Computed values

* the reaction SiH2Cl2* → SiHCl2* + H* on Si-terminated NbSi2(10-12) precovered with 5.2 I per nm², 1.53 nm² cell: r2SCAN+rVV10//rev-vdW-DF2 (remark: the same calculation in rev-vdW-DF2 missed its lab check on clean surfaces' barriers; the layer rearranges into a higher form than its reference, and a lower one may exist; the barrier may be far too high, as the top wasn't joined to the reactant; no saddle, as the path falls straight to the products) peak energy of the proposed pathway relative to the adsorbed products at infinite separation 0.74 eV